compound, space group, method, atomic volume [A^3/atom]
rhombohedral Cs2HoNp3O12, R-3m, r2SCAN, 18.8